Computed values

compound; space group; case; method; remark; result
NiPt2Cu3; P3m1; -; r2SCAN meta-GGA; -; "density of electronic states g(E) within roughly 0.2 eV on either side of the Fermi level 0.602 states/eV per atom; near-EF spin polarization -44.41 %; largest atomic spin magnetic moment 0.924 μ_B"
AlCd2LiSe4; I-4; -; PET-MAD-S 1.6 (machine-learned potential); -; E_form -1.02 eV atom⁻¹
C6H8O4; P-1; -; DFT-LDA; doubtful: it includes the strain energy of another functional's geometry; E_form -0.55 eV atom⁻¹
La2Au6Si; P-3m1; -; PET-MAD-S 1.6 (machine-learned potential); -; bulk modulus B 96 GPa
C10H8Br2Cl2N2Pt; P-1; at 2 GPa; HSE06+D3(BJ); without LO-TO splitting; highest optical phonon frequency at Γ 3255 cm⁻¹
Pd2CeCaAs2; Pmma; uniaxial strain ε = -1.6% along [001]; PET-OMat-S (machine-learned potential); -; "E_strain 1.703 meV atom⁻¹; uniaxial stress (tension positive) -1.631 GPa"
Ta2NbAsO10; Cm; -; PET-OMat-S (machine-learned potential); -; V/N 13.2 Å^3/atom
Ni7Co2Mn3; Pmmm; -; MEAM (force field); -; bulk modulus B 179 GPa